DFT results

formula  symmetry  system  functional  remark  result
zinc nitrate  R-3  holes  r²SCAN+SOC  The holes are so heavy that they may hop rather than move in bands, which the calculation assumes  maximum S²σ/τ at 300 K 14 ×10¹⁰ W/(m K² s); maximum S²σ/τ at 600 K 15 ×10¹⁰ W/(m K² s); maximum S²σ/τ at 900 K 14 ×10¹⁰ W/(m K² s)
Ba2Pb  Pnma  -  r²SCAN+SOC  The undoped crystal's own electrons and holes change the coefficient by 10 μV/K or more up to 10¹⁸ per cm³ at 300 K, up to 10¹⁹ at 600 K and up to 10²⁰ at 900 K, and the second set's often at heavier doping and lower temperature too. Those values, of which some even have their sign reversed, hang on the gap, and on giving electrons and holes the same relaxation time. r2SCAN usually makes a gap too narrow. HSE06 gives these bands a gap of 0.28 eV  intrinsic σ/τ at 300 K 0.052 ×10¹⁸ per Ω m s; intrinsic σ/τ at 600 K 0.64 ×10¹⁸ per Ω m s; intrinsic σ/τ at 900 K 1.9 ×10¹⁸ per Ω m s
ordered HgTe0.75S0.25  P-4m2  electrons  HSE06+SOC  -  (S²σ/τ)_max at T = 300 K subject to abs(S) ≥ 100 μV/K 0.99 ×10¹⁰ W/(m K² s)
ferropseudobrookite (iron dititanate)  -  absolute temperature 300 K  r²SCAN+U  -  median mean free path of heat-carrying phonons 54 nm; median group velocity v_g of the heat carriers 3.7 km/s; τ_median of heat-conducting phonons 11 ps